Simulation summary

Task: estimate the LDA result for tetragonal tetrabromogermane in I-42m (at 4.5 GPa).
Answer: electron band mass 0.74 m_e

Task: estimate the HSE06 result for trigonal RuAgF6 (ruthenium silver fluoride) in P-31c (remark: doubtful).
Answer: electron band mass 6.73 m_e

Q: What does HSE06 give for Cs2InBr5 in P4/mmm (on the lattice of Cs2InCl5)?
A: The electron band mass is 0.44 m_e.

Task: estimate the HSE06 result for In3GaP3Sb in Amm2.
Answer: electron band mass 0.08 m_e